First-principles data

| Crystal | Space group | Method | Direct absorption onset at α = 1 μm⁻¹ [eV] | Calculated E_onset − Eg [eV] | Direct absorption onset at α = 10 μm⁻¹ [eV] | Direct absorption coefficient at 589 nm [per μm] | Ideal solar cell efficiency for a 0.5 μm thick absorber with direct absorption only [%] |
|---|---|---|---|---|---|---|---|
| Cs2YbBrCl3 | I4mm | r2SCAN+rVV10 shifted to the HSE06 gap | 3.32 | 0.43 | 4.04 | 0.00 | 2.6 |
| Cs3Pb2MgBr9 | P-3m1, trigonal | r2SCAN+rVV10 shifted to the HSE06 gap | 3.61 | 0.14 | 3.84 | 0.00 | 0.8 |
| C8H8CuF6N4Sb | P-1, triclinic | r2SCAN+rVV10 shifted to the HSE06 gap | 2.95 | 0.00 | 2.98 | 0.00 | 5.2 |
| C6H12Li2O12S2 | P-1, triclinic | r2SCAN+rVV10 shifted to the HSE06 gap | 4.37 | 0.07 | 4.37 | 0.00 | 0.0 |
| Sr2EuI6 | C2/m, monoclinic | r2SCAN+rVV10 shifted to the HSE06 gap | 3.36 | 0.08 | 6.74 | 0.00 | 1.9 |
| K2UMoO6(IO3)2 | P21/c | r2SCAN shifted to the HSE06 gap | 4.03 | 0.16 | 4.36 | 0.00 | 0.0 |
| GdScS3 | Pnma, orthorhombic | r2SCAN shifted to the HSE06 gap | 3.05 | 0.26 | 3.36 | 0.00 | 4.0 |
| Ra(OH)Cl·2H2O | P4/nmm, tetragonal | r2SCAN+rVV10 shifted to the HSE06 gap | 6.45 | 0.11 | 7.62 | 0.00 | 0.0 |
| Sr3GeO5 | I4cm, tetragonal | r2SCAN shifted to the HSE06 gap | 4.70 | 0.25 | 6.55 | 0.00 | 0.0 |
| NbOF3 | P-421m | r2SCAN+rVV10 shifted to the HSE06 gap | 5.76 | 0.23 | 5.81 | 0.00 | 0.0 |
| CaO | P63/mmc | r2SCAN shifted to the HSE06 gap | 5.48 | 0.38 | 5.79 | 0.00 | 0.0 |
| C9H15NOS | P-1, triclinic | r2SCAN+rVV10 shifted to the HSE06 gap | 4.70 | 0.13 | 5.09 | 0.00 | 0.0 |